Computed values

According to HSE06, V_As near the In₀.₅Al₀.₅As/In₀.₅Ga₀.₅As(001) interface, with the In₀.₅Al₀.₅As pseudomorphic (3.7 Å into the In0.5Ga0.5As from interface 1, at a site bonded to 2 Ga + 2 In, Fermi level at the VBM of In0.5Ga0.5As, against grey As) (remark: one site in one model; the defect moves or rebonds away from this site; not converged with the cell's size; not checked against measurements) has an E^f (q = -3) of 5.75 eV. According to HSE06 (relaxed in HSE06), interstitial Cl in non-crystalline Ga₂O₃ (at a site where it rests at charge -1 as a chloride ion, with Cl bonded to Ga at 2.63 Å, Fermi level at the conduction band minimum, against ½Cl2) (remark: a learned potential made the glass; not checked against measurements; one site in one model) has a defect formation energy E^f[X^q] for q = -1 of -0.72 eV. According to HSE06, H_i close to the Ge(001)–GeO₂ boundary (in a-GeO₂, 0.3 Å from interface 2, bonded to 1 O when q = +1 and to 1 Ge when q = -1, EF − E_VBM(Ge) = 0, H₂ molecular reference) (remark: one site in one model; not checked against measurements) has an E^f (q = +1) of -0.40 eV. According to r²SCAN, Hf on Si's site near the interface of Hf0.5Zr0.5O2/SiO2 on Si(001) (2.5 Å into the amorphous SiO2 from interface 2, the first interface of SiO2 with Hf0.5Zr0.5O2, at a site bonded to 4 O, Fermi level at the VBM of Si, against hcp Hf and Si) (remark: one site in one model; not converged with the cell's size; not checked against measurements) has an E^f (q = 0) of -0.91 eV. At the rev-vdW-DF2 level, CHOH on Ir(111) with 2.9 preadsorbed CH₂CHCH₂ per nm² (supercell area of 1.03 nm²) (remark: this method missed its lab check on clean surfaces) shows an E_f [CH₄(g)/H₂O(g)/H₂(g) reference] of 1.19 eV and a weakening of adsorption relative to the clean surface (positive if weaker) of 0.26 eV. According to HISS, an O vacancy near the interface of amorphous Al2O3 on SnO(001) (2.6 Å into the amorphous Al2O3 from interface 2, at a site bonded to 3 Al, Fermi level at the VBM of SnO, against O2 molecules) (remark: one site in one model; not checked against measurements) has an E^f (q = +1) of 6.48 eV and an E^f (q = 0) of 6.42 eV. According to r²SCAN, O-vacancy defect in an a-Sn-Zn-O film composition of Sn:Zn = 1:2 (atomic) (site-averaged, EF at the CBM, relative to ½O₂) (remark: a learned potential made the glass; not checked against measurements; some of its traps are shallow in r2SCAN, and may ionise in a larger cell) has a defect formation energy E^f[X^q] for q = 0 of 3.34 eV. At the HISS level, interstitial oxygen close to the interface of Al₂O₃ with the (0001) face of 4H-SiC (0.5 Å into the amorphous Al2O3 from interface 2, the C face, (000-1), of 4H-SiC against Al2O3, bonded to 3 Al at charge 0, bonded to 4 Al at charge -2, Fermi level at the VBM of 4H-SiC, against O2 molecules) (remark: one site in one model; includes a wider rearrangement of the stack; the defect moves or rebonds away from this site; not converged with the cell's size; not checked against measurements) shows an E^f (q = 0) of -2.57 eV. At the HISS level, an In-vacancy defect near the Al₂O₃–In₀.₅Ga₀.₅As(001) (cation-terminated) interface (0.3 Å into the In0.5Ga0.5As from interface 2, the lower cation-terminated (001) face of In0.5Ga0.5As against Al2O3, at a site bonded to 2 As + 3 O, Fermi level at the VBM of In0.5Ga0.5As, against tetragonal In) (remark: one site in one model; the defect moves or rebonds away from this site; includes a wider rearrangement of the stack; not converged with the cell's size; a hybrid's energy for a metal is a doubtful reference; not checked against measurements) shows an E^f (q = +1) of 2.38 eV. At the r²SCAN level, In_i point defect near the interface of a-HfO₂ on a-InGaZn₄O₇ (1.6 Å into the amorphous InGaZn4O7 from interface 1, bonded to 5 O at charge +3, Fermi level at the VBM of amorphous InGaZn4O7, against tetragonal In) (remark: one site in one model; includes a wider rearrangement of the stack; not converged with the cell's size; not checked against measurements) shows an E^f (q = +3) of -4.59 eV. According to HSE06, interstitial C near the interface of SiO2 on the polar faces of 4H-SiC (model 3) (5.4 Å into the 4H-SiC from interface 2, the C face, (000-1), of 4H-SiC against SiO2, bonded to 1 C + 2 Si at charge +2, bonded to 4 Si at charge -2, Fermi level at the VBM of 4H-SiC, against graphite) (remark: one site in one model; not checked against measurements) has an E^f (q = +2) of 4.16 eV, an E^f (q = +1) of 4.94 eV, an E^f (q = 0) of 6.47 eV and an E^f (q = -1) of 9.14 eV. At the HSE06 level, a Si vacancy near the interface of HfO2 on Si(001) (8.5 Å into the Si from interface 2, the lower (001) face of Si against HfO2, at a site bonded to 4 Si, Fermi level at the VBM of Si, against Si) (remark: one site in one model; a nearby site is lower; a lower state of another sort isn't counted; not checked against measurements) shows an E^f (q = +2) of 4.09 eV, an E^f (q = +1) of 3.86 eV and an E^f (q = -2) of 5.83 eV. At the RPBE//rev-vdW-DF2 level, Si atom on Ni-terminated δ-Ni₂Si(100) with axes b < a < c and a SiCl precoverage of 3.8 nm⁻² (supercell area of 1.05 nm²) (remark: the same calculation in rev-vdW-DF2 missed its lab check on clean surfaces) shows a formation energy relative to SiH₄(g) and H₂(g) of -0.48 eV. According to rev-vdW-DF2, SiH3SiHSiH3 adsorbed on Si-terminated IrSi(011) (axes b < a < c) precovered with 4.4 PF3 per nm² (1.57 nm² cell) (remark: this method missed its lab check on clean surfaces; an adsorbate has partly split) has a formation energy relative to SiH₄(g) and H₂(g) of -0.76 eV. According to HSE06, nitrogen vacancy (V_N) in the vicinity of the Al₂O₃/Al₀.₂₅Ga₀.₇₅N(0001) interface (6.1 Å into the Al0.25Ga0.75N from interface 2, the N face, (000-1), of Al0.25Ga0.75N against Al2O3, at a site bonded to 4 Ga, Fermi level at the VBM of Al0.25Ga0.75N, against N2 molecules) (remark: one site in one model; not checked against measurements) has an E^f (q = +2) of -0.24 eV, an E^f (q = +1) of 0.74 eV, an E^f (q = 0) of 4.14 eV and an E^f (q = -1) of 7.49 eV. According to RPBE//rev-vdW-DF2, adsorbed SiH₂I on Si-terminated Mo₃Si(110) carrying 14.8 pre-adsorbed F per nm² (supercell area of 1.35 nm²) (remark: the same calculation in rev-vdW-DF2 missed its lab check on clean surfaces; the surface itself rearranges; the layer rearranges into a lower form than its reference; the layer has a lower arrangement that the search missed; may include a further rebuilding of the surface) has an E_f [SiH₄(g)/HI(g)/H₂(g) reference] of 0.55 eV. At the HISS level, H_i close to the Ge(001)–HfO₂ boundary (0.5 Å into the Ge from interface 2, the lower (001) face of Ge against HfO2, bonded to 1 O at charge +1, bonded to 1 O at charge -1, Fermi level at the VBM of Ge, against H2 molecules) (remark: one site in one model; the H stays a proton, with its electrons on the stack's own atoms; its depth differs with its charge; not checked against measurements) shows an E^f (q = -1) of 0.47 eV. At the r2SCAN+rVV10//rev-vdW-DF2 level, atomic O coadsorbed with Cp on Mo(321) (Cp preadsorbed at 2.4 per nm²) (supercell area of 1.67 nm²) (remark: the same calculation in rev-vdW-DF2 missed its lab check on clean surfaces; the layer has a lower arrangement that the search missed) shows a formation energy relative to H₂O(g) and H₂(g) of -1.83 eV. At the optB88-vdW//rev-vdW-DF2 level, atomic H adsorbed on Al/Ir-terminated IrAl(110) precovered with 15.6 Ir per nm² (1.02 nm² cell) (remark: the same calculation in rev-vdW-DF2 missed its lab check on clean surfaces) shows a formation energy relative to H₂(g) of -0.62 eV and a weakening of adsorption relative to the clean surface (positive if weaker) of -0.05 eV. According to HISS, interstitial Cu near the interface of HfO2/SiO2 on Si(001) (model 2) (2.4 Å into the amorphous SiO2 from interface 3, the second interface of SiO2 with HfO2, bonded to 2 O at charge +1, Fermi level at the VBM of Si, against fcc Cu) (remark: one site in one model; a hybrid's energy for a metal is a doubtful reference; not checked against measurements) has an E^f (q = +1) of 0.90 eV. According to RPBE//rev-vdW-DF2, Ni(NO) adsorbed on the (10-11) facet of Ni₂Al₃ with Al as the terminating layer (remark: the same calculation in rev-vdW-DF2 missed its lab check; a ligand is bound by another atom than usual; some starts fell apart, so it may be short-lived) has a formation energy ΔEf with respect to solid nickel and gaseous NH₃, H₂O and H₂ of 1.59 eV. According to HSE06, interstitial H near the interface of HfO2/SiO2 on Si0.75Ge0.25(001) strained to Si (3.7 Å into the Si0.75Ge0.25 from interface 1, the upper (001) face of Si0.75Ge0.25 against SiO2, bonded to 2 Si at charge +1, bonded to 1 Si at charge -1, Fermi level at the VBM of Si0.75Ge0.25, against H2 molecules) (remark: one site in one model; not checked against measurements) has an E^f (q = +1) of 1.02 eV, an E^f (q = 0) of 1.56 eV and an E^f (q = -1) of 2.11 eV. At the r²SCAN level, N replacing O near the interface of an amorphous SiO₂ layer on amorphous InGaZnO₄ (5.5 Å into the amorphous SiO2 from interface 1, at a site bonded to 2 Si, Fermi level at the VBM of amorphous InGaZnO4, against N2 molecules and O2 molecules) (remark: one site in one model; not converged with the cell's size; not checked against measurements) shows an E^f (q = +2) of 4.53 eV. According to r2SCAN+rVV10//rev-vdW-DF2, SiHI2 adsorbed on Ru/Si-terminated CsCl-type RuSi(110) precovered with 6.2 CO per nm² (0.97 nm² cell) (remark: the same calculation in rev-vdW-DF2 missed its lab check on clean surfaces) has an E_f [HI(g)/SiH₄(g)/H₂(g) reference] of -2.96 eV and a weakening of adsorption relative to the clean surface (positive if weaker) of 0.68 eV. At the RPBE//rev-vdW-DF2 level, Pt(111) with adsorbed cyclo-CCCH₂CHCCHCH₂CH (remark: the same calculation in rev-vdW-DF2 missed its lab check) shows a formation energy relative to CH₄(g) and H₂(g) of 11.01 eV. At the optB88-vdW//rev-vdW-DF2 level, CH₃CH₂CCHCHCHCH on the Co/Si-terminated (110) surface of CoSi₂ (remark: the same calculation in rev-vdW-DF2 missed its lab check) shows a formation energy relative to CH₄(g) and H₂(g) of 6.16 eV. At the HISS level, H_i near the a-SiO₂/1L-MoS₂ interface (0.4 Å into the monolayer MoS2 from interface 2, bonded to 1 O at charge +1, bonded to 1 S at charge -1, Fermi level at the VBM of monolayer MoS2, against H2 molecules) (remark: one site in one model; not checked against measurements) shows an E^f (q = 0) of 1.42 eV. According to HSE06 (relaxed in HSE06), substitutional F on the O site in amorphous Ga-Zn-O (Ga:Zn = 5:1) (at an O site with original Ga–O bond lengths of 1.82, 1.84 and 1.95 Å, EF at the CBM, referenced to ½F₂ and ½O₂) (remark: a learned potential made the glass; not checked against measurements; one site in one model; may include the glass's own relaxation; includes a lasting rearrangement of the glass) has a defect formation energy E^f[X^q] for q = +1 of -0.30 eV. At the HISS level, an As vacancy in the interface region of Al₂O₃ on As-terminated GaAs(001) (3.6 Å into the GaAs from interface 1, the upper As-terminated (001) face of GaAs against Al2O3, at a site bonded to 4 Ga, Fermi level at the VBM of GaAs, against grey As) (remark: one site in one model; not checked against measurements) shows an E^f (q = +3) of 2.46 eV and an E^f (q = +2) of 2.90 eV. According to r2SCAN+rVV10//rev-vdW-DF2, SiH₃SiH₂ on NiSi(111) (Ni/Si termination) precovered by 1-dimethylamino-2-propoxide at 1.9 per nm² (1.54 nm² cell, dmap: 1-dimethylamino-2-propoxide) (remark: the same calculation in rev-vdW-DF2 missed its lab check on clean surfaces; the layer has a lower arrangement that the search missed) has a formation energy relative to SiH₄(g) and H₂(g) of -0.83 eV. At the rev-vdW-DF2 level, NH₂NH on acac-precovered Rh(211) (1.7 acac/nm²) (1.78 nm² cell, acac: acetylacetonate) (remark: this method missed its lab check on clean surfaces) shows a formation energy relative to NH₃(g) and H₂(g) of 0.47 eV. According to HISS, interstitial O near the interface of amorphous Al2O3 on amorphous In3GaZn2O8 (2.9 Å into the amorphous Al2O3 from interface 2, bonded to 2 Al + 1 In at charge +2, bonded to 2 Al + 1 Zn at charge -2, Fermi level at the VBM of amorphous In3GaZn2O8, against O2 molecules) (remark: one site in one model; the defect moves or rebonds away from this site; not checked against measurements) has an E^f (q = +1) of -0.31 eV and an E^f (q = 0) of 1.08 eV.